| Compound | Space group | Method | Density [g/cm3] | ⟨d_NN⟩ [Å] | Lattice parameter a [Å] | c lattice constant [Å] | Mean Ag-site bond distance (CN = 10) [Å] |
|---|---|---|---|---|---|---|---|
| Co₂Ag | I4/mcm | PBEsol | 9.008 | 2.260 | 5.717 | 5.092 | 2.570 |